{"compound": "Ca3N2", "space_group": "R-3c", "method": "DFT-HSE06", "calculated minimum direct band gap [eV]": 1.84, "mass density [g/cm^3]": 2.72, "energy relative to competing phases [meV atom⁻¹]": 18, "experimental value": "Ca3N2 (α, anti-bixbyite, Ia-3): band gap 1.55 eV; Ca3N2 (β, pseudohexagonal): density 2.67 g/cm³ (theoretical density)"}
{"compound": "scheelite zirconium germanate(001) slab", "method": "DFT-r2SCAN", "remark": "on (001), O next to Zr, H to O", "E_ads(dissociated H2O, adjacent fragments, this run's functional) [eV]": -0.77}
{"compound": "Gd2Hg", "space_group": "I4/mmm", "method": "DFT-r2SCAN", "mean atomic volume [Å3/atom]": 28.6}
{"compound": "potassium pentachloronitrosylruthenate(II)", "space_group": "Pnma, No. 62", "method": "G0W0@r2SCAN (with r2SCAN's spin-orbit coupling added)", "calculated smallest direct gap from G0W0 with spin-orbit coupling [eV]": 4.30, "calculated direct QP gap minus fundamental QP gap (G_0W_0, SOC included) [eV]": 0.02}
{"compound": "V8C7", "space_group": "P4_332, No. 212", "system": "dilute Ti impurity", "method": "DFT-r2SCAN", "solution energy of Ti [eV]": -2.02, "E_sol(Ti) at the solubility limit [eV]": -0.06, "relaxation volume of the Ti solute [Å3]": 2.2}
{"compound": "Sr2WO5(100) slab", "space_group": "Pnma, No. 62", "method": "DFT-r2SCAN", "E_surf [J/m^2]": 0.74}
{"compound": "SrAs2S4", "space_group": "P1, No. 1", "method": "DFT-r2SCAN", "B_0 [GPa]": 22}
{"compound": "Ti24Mo8C24N", "space_group": "Pm", "system": "no spin", "method": "DFT-r2SCAN", "formation energy per atom [eV/atom]": -0.80}